crystal, system, theory, remark, result
bare Mo(110), "reaction MoO2Cl2 → MoO2Cl* + Cl* at a full inhibitor layer of 3-hexyne (bound by hexyne → C6H9* + ½ H2; 3.3 per nm²), less one molecule per cell,, 1.54 nm² cell, gas at 10 Pa", transition-state theory on r2SCAN+rVV10, not checked against measurements; an unconfirmed saddle; other bonds change too; with estimated vibrations, base-10 logarithm of the reverse rate coefficient in s⁻¹ at 400 °C 8.5
bare Ir(111) surface, "reaction Ru(tmm)(CO)3 → C7H5O3Ru* + H* (by C-H scission; Ru(tmm)(CO)3 = tricarbonyl(trimethylenemethane)ruthenium), 1.02 nm² cell, gas at 10 Pa", transition-state theory on optB88-vdW//r2SCAN+rVV10, r2SCAN+rVV10 missed its lab check on sticking probabilities; with estimated vibrations, base-10 logarithm of the reverse rate coefficient in s⁻¹ at 250 °C 9.4; log10 of the reactive sticking coefficient at 250 °C 0.0
bare TiN(100), "reaction RuO4 → RuO3* + O* at a full inhibitor layer of ethanethiol (bound by EtSH → C2H5S* + ½ H2; 5.0 per nm²), 1.78 nm² cell, gas at 10 Pa", transition-state theory on r2SCAN+rVV10, "not checked against measurements; from a constrained structure, not a true saddle; other bonds change too; the inhibitors move aside, over an unknown barrier; with estimated vibrations", base-10 logarithm of the reverse rate coefficient in s⁻¹ at 250 °C 11.6; log10 of the reactive sticking coefficient at 250 °C 0.0
a-Al₂O₃ slab with 7.2 OH per nm² following Mo(C₆H₆)₂ → Mo(C₆H₆)(ads) + C₆H₆(g), "reaction Mo(C6H6)* + H2 → Mo(H2)* + C6H6 (with the co-reactant's H-H bond parted), 1.11 nm² cell, gas at 10 Pa", transition-state theory on r2SCAN+rVV10, not checked against measurements; a higher saddle may lie on the way; a lower path may exist; a spin crossing wasn't calculated; an upper limit; its electronic state is in doubt; one patch of a glass that a learned potential made; the adsorbed product is no minimum; the precursor's own reaction is doubtful; the products lie above the transition state; the slab has a lower form, base-10 logarithm of the reverse rate coefficient in s⁻¹ at 250 °C 11.1
"Co native oxide surface model: wurtzite CoO(0001), 5.7 OH/nm², all bridging", "reaction O-H* + Hf(OiPr)4 → O-Hf(OiPr)3* + iPrOH (Hf(OiPr)4 = tetraisopropoxohafnium), 1.40 nm² cell, gas at 10 Pa", transition-state theory on r2SCAN+rVV10, this method missed its lab check on sticking probabilities, base-10 logarithm of the reverse rate coefficient in s⁻¹ at 250 °C 12.5; log10 of the reactive sticking coefficient at 250 °C 0.0
amorphous HfO₂ with 6.7×10¹⁴ OH/cm², "reaction O-H* + Hf(OtBu)4 → O-Hf(OtBu)3* + tBuOH (Hf(OtBu)4 = tetrakis(tert-butoxo)hafnium) at a full inhibitor layer of bis(dimethylamino)dimethylsilane (bound by SiMe2(NMe2)2 + H* → SiC4H12N* + C2H7N; 1.7 per nm²), less one molecule per cell,, 1.19 nm² cell, gas at 10 Pa", transition-state theory on r2SCAN+rVV10, not checked against measurements; one patch of a glass that a learned potential made; with estimated vibrations, base-10 logarithm of the reverse rate coefficient in s⁻¹ at 250 °C 10.3; log10 of the reactive sticking coefficient at 250 °C -1.1
bare Ru(0001), "reaction C6H9* + H2 → hexyne + H* at a full inhibitor layer of 3-hexyne (bound by hexyne → C6H9* + ½ H2; 3.2 per nm²), 1.57 nm² cell, gas at 10 Pa", transition-state theory on r2SCAN+rVV10, this method missed its lab check on layers' densities and losses; a barrierless path may exist; a higher saddle may lie on the way, base-10 logarithm of the reverse rate coefficient in s⁻¹ at 250 °C 9.0; log10 of the reactive sticking coefficient at 250 °C -13.6
bare Cu(111), "reaction [C4H9N]H* + RuO4 → [C4H9N]ORuO2(OH)* at a full inhibitor layer of butylamine (bound by BuNH2 → C4H10N* + ½ H2; 6.1 per nm²), 1.48 nm² cell, gas at 10 Pa", transition-state theory on r2SCAN+rVV10, not checked against measurements; an unconfirmed saddle; with estimated vibrations, base-10 logarithm of the reverse rate coefficient in s⁻¹ at 250 °C -2.9; log10 of the reactive sticking coefficient at 250 °C -8.0
bare W(110), "reaction MoCl5 → MoCl4* + Cl* at a full inhibitor layer of tris(dimethylamino)(methyl)silane (bound by SiMe(NMe2)3 → SiC5H15N2* + C2H6N*; 1.3 per nm²), less one molecule per cell,, 1.48 nm² cell, gas at 10 Pa", transition-state theory on optB88-vdW//r2SCAN+rVV10, not checked against measurements; other bonds change too; with estimated vibrations, base-10 logarithm of the reverse rate coefficient in s⁻¹ at 400 °C 7.6
"amorphous Si₂N₂O (1.7 NH₂/nm², 3.4 OH/nm², 3.4 NH/nm²)", "reaction O-H* + HfCl4 → O-HfCl3* + HCl, 1.18 nm² cell, gas at 10 Pa", transition-state theory on r2SCAN+rVV10, this method missed its lab check on sticking probabilities; its edge-sharing tetrahedra may be unusually reactive; one patch of a glass that a learned potential made; the adsorbed by-product has given its proton to another atom; the saddle may be that of another motion; the slab has a lower form, base-10 logarithm of the reverse rate coefficient in s⁻¹ at 250 °C 10.9
amorphous SiO₂ with 4.1×10¹⁴ OH/cm², "reaction O-H* + Ru(PhEt)(Et-chd) → O-Ru(PhEt)(Et-chd·H)* (Ru(PhEt)(Et-chd) = (1-ethyl-1,4-cyclohexadiene)(ethylbenzene)ruthenium) at a full inhibitor layer of acetic acid (bound by AcOH + OH* → C2H3O2* + H2O; 3.4 per nm²), less one molecule per cell,, 1.45 nm² cell, gas at 10 Pa", transition-state theory on rev-vdW-DF2//r2SCAN+rVV10, not checked against measurements; a spectator ligand has slipped on or left its metal; an unconfirmed saddle; one patch of a glass that a learned potential made; the slab has a lower form; with estimated vibrations, base-10 logarithm of the reverse rate coefficient in s⁻¹ at 250 °C 7.8
amorphous Si₃N₄ with 4.3×10¹⁴ cm⁻² NH₂ and 4.3×10¹⁴ cm⁻² NH, "reaction N-H* + TaCl5 → N-TaCl4* + HCl, 1.16 nm² cell, gas at 10 Pa", transition-state theory on optB88-vdW//r2SCAN+rVV10, r2SCAN+rVV10 missed its lab check on sticking probabilities; its edge-sharing tetrahedra may be unusually reactive; one patch of a glass that a learned potential made; the adsorbed by-product has given its proton to another atom; the slab has a lower form, base-10 logarithm of the reverse rate coefficient in s⁻¹ at 250 °C 8.0
(0001)-oriented wurtzite ZnO with a hydroxyl-terminated surface carrying 5.6 bridged OH groups/nm², "reaction MoO2Cl2 → MoO2Cl* + Cl*, 1.08 nm² cell, gas at 10 Pa", transition-state theory on r2SCAN+rVV10, this method missed its lab check on sticking probabilities; a higher saddle may lie on the way; a lower path may exist; other bonds change too; the polar slab has an unscreened field, base-10 logarithm of the reverse rate coefficient in s⁻¹ at 250 °C 10.3
bare TiSi₂ (C54) (001), "reaction MoCl5 → MoCl4* + Cl* at a full inhibitor layer of (dimethylamino)trimethylsilane (bound by SiMe3(NMe2) → SiC3H9* + C2H6N*; 1.3 per nm²), 1.57 nm² cell, gas at 10 Pa", transition-state theory on optB88-vdW//r2SCAN+rVV10, "not checked against measurements; from a constrained structure, not a true saddle; other bonds change too; the slab has a lower form; with estimated vibrations", base-10 logarithm of the reverse rate coefficient in s⁻¹ at 400 °C 4.0
hydroxylated monoclinic ZrO₂(-111) with 4.5 bridging OH nm⁻², "reaction HfCp2Cl2 → Hf(C5H5)2Cl* + Cl* (HfCp2Cl2 = dichlorobis(cyclopentadienyl)hafnium), 1.33 nm² cell, gas at 10 Pa", transition-state theory on rev-vdW-DF2//r2SCAN+rVV10, this method missed its lab check on sticking probabilities, base-10 logarithm of the reverse rate coefficient in s⁻¹ at 250 °C 8.2